Calculated properties

Crystal & Space group & Method & Shortest Ir–Sb distance [Å] & Shortest Ir–Sn distance [Å] & Shortest La–Sn distance [Å] \\
\hline
Ir$_2$LaSbSn & P4/nmm, No. 129 & r²SCAN & 2.61 & 2.62 & 3.47 \\